First-principles data

Formula, System, Theory, Remark, 0/-2 CTL referenced to the 4H-SiC VBM [eV]
Si-site C near the boundary between SiO2 and polar-face 4H-SiC, "1.3 Å into the amorphous SiO2 from interface 2, the C face, (000-1), of 4H-SiC against SiO2, at a site bonded to 4 O", TASK, one site in one model; includes a wider rearrangement of the stack; involves a charge that breaks a bond of the interface's own; the same calculation in HSE06 missed its lab check, 1.87